Simulation summary

Task: estimate the SCAN result for TiRu2 [Cmmm].
Answer: calculated Eg 0.00 eV

Q: What does PET-OMat-S (machine-learned potential) give for w-BN [P6_3mc] (+1.6% (11-20) biaxial strain, out-of-plane dimension fixed)?
A: The strain energy per atom is 9.112 meV atom⁻¹ and the mean in-plane stress (negative in compression) is 14.77 GPa.